Calculated properties

At the HISS level, an O vacancy near the interface of m-HfO2(001) on a-SiO2 (0.7 Å into the monoclinic HfO2 from interface 1, at a site bonded to 2 Hf) (remark: one site in one model; the same calculation in HSE06 missed its lab check) shows a +2/+1 transition energy with respect to the valence-band top of monoclinic HfO2 of 4.47 eV and a +1/0 transition energy with respect to the valence-band top of monoclinic HfO2 of 5.15 eV.

According to LAK on r2SCAN geometries, an H atom (neighbours Ga at 1.69 Å (which has 3 O), Zn at 1.75 Å (3 O); nearest O at 2.65 and 2.75 Å) at an O vacancy holding one H (charge 0; as H on metal; the missing O was bonded to 1 Ga and 2 Zn; nearest metals Ga at 1.8 Å, Zn at 1.9 Å, Zn at 2.1 Å, Zn at 3.0 Å and Ga at 3.4 Å) in a-GaZnO (Ga:Zn = 1:2) (remark: not checked against measurements; a learned potential made the glass; this form is never the stable one in HSE06) has a ¹H isotropic hyperfine parameter a of -0.7 MHz, a ¹H hyperfine coupling tensor principal component (smallest in magnitude) of 0.9 MHz, a middle eigenvalue of the ¹H hyperfine matrix (ordered by magnitude) of -1.3 MHz and a principal value of A(¹H) with the largest magnitude of -1.8 MHz.

According to transition-state theory on rev-vdW-DF2//r2SCAN+rVV10, the reaction O-[C3H9Si]* + Ru(EtCp)2 → O-Ru(EtCp)* + [C3H9Si]EtCp (Ru(EtCp)2 = bis(ethylcyclopentadienyl)ruthenium) at a full inhibitor layer of (dimethylamino)trimethylsilane (bound by SiMe3(NMe2) + H* → SiC3H9* + C2H7N; 2.8 per nm²), less one molecule per cell, on amorphous SiO2 with 4.1×10¹⁴ OH/cm² (1.45 nm² cell, gas at 10 Pa) (remark: not checked against measurements; a higher saddle may lie on the way; from a constrained structure, not a true saddle; one patch of a glass that a learned potential made; the separated products may be too high; the slab has a lower form; with estimated vibrations) has a log10(r_net / s⁻¹) per site at 150 °C, competing reactions neglected of -43.5, a log10(r_net / s⁻¹) per site at 250 °C, competing reactions neglected of -35.9 and a log10(r_net / s⁻¹) per site at 350 °C, competing reactions neglected of -30.6.

According to PBEsol, wurtzite Al0.67Sc0.33N with 2.08% La on the cation sublattice (stress-free, one quasi-random Al31Sc16LaN48 cell, single domain) (remark: the same calculation in r2SCAN+rVV10 missed its lab check) has a piezoelectric tensor component d33 of 28.7 pm/V, a piezoelectric tensor component d31 of -10.5 pm/V, a piezoelectric tensor component d15 of -3.4 pm/V and an effective piezoelectric coefficient d33,f of a clamped film along c of 14.23 pm/V.